Computed values

* (100) ordered InP0.2As0.8 surface (Imm2, No. 44), 6.4 Å slab: HSE06 hybrid DFT mean distance to the closest neighbouring atom 2.595 Å, z_max − z_min of the slab's atomic positions 4.819 Å, shortest interatomic contact 2.518 Å
* (110) Fe3Pt2Ni5 surface (P4/mmm, No. 123), 7.3 Å slab: DFT (PBEsol) mean distance to the closest neighbouring atom 2.433 Å, z_max − z_min of the slab's atomic positions 5.706 Å, shortest interatomic contact 2.392 Å